Computed values

r²SCAN+rVV10 gives SnMe4 adsorbed on α-cristobalite SiO2(101) with 4.9 single silanols per nm² (coverage 0.61 per nm², intact) a shortest nonbonded distance from adsorbate C to surface H of 2.32 Å and a largest change in Sn-C bond length on adsorption of 0.012 Å.